DFT results

## yttrium replacing hafnium paired with a vacancy of oxygen at the 180-degree domain wall on (010) in polar orthorhombic (Pca21) HfO$_{2}$, tetragonal order retained and polar layers in registry across the DW, defect charge +1, sites (0, 0, 0) and (-0.25, -0.25, 0.25) of the nonpolar reference cell, O site coordination 3, 1 pair/53 Å² of DW, DW propagation by intra-tetrahedral O displacement
PBEsol on r²SCAN+rVV10 geometries results
remark: not checked against measurements; the wall slides freely from some places; only estimated from the clean wall's barrier; uncorrected for its images' field, which can attract the wall
overall barrier to wall passage through the defect, lower-barrier direction: 1.389 eV
E$_{a}$ for domain-wall motion past the defect (overall, hard direction): 1.486 eV

## La_Hf–V_O defect pair at a 90° head-to-tail domain wall on the (011) plane of ferroelectric HfO$_{2}$ (Pca21), a twin that exchanges b and c, by the operation (a,c,b), charge +1, defect at (0.5, 0, 0.5) and (0.25, -0.25, 0.75) of the non-polar parent's cell, 3-fold O site, one defect per 74 Å² of wall, wall moving with oxygen staying in its cation tetrahedron
r²SCAN on r²SCAN+rVV10 geometries results
remark: not checked against measurements; the periodic cell distorts the wall's potential step; the wall slides freely from some places; only estimated from the clean wall's barrier; uncorrected for its images' field, which can attract the wall
overall barrier to wall passage through the defect, lower-barrier direction: 0.919 eV
E$_{a}$ for domain-wall motion past the defect (overall, hard direction): 1.197 eV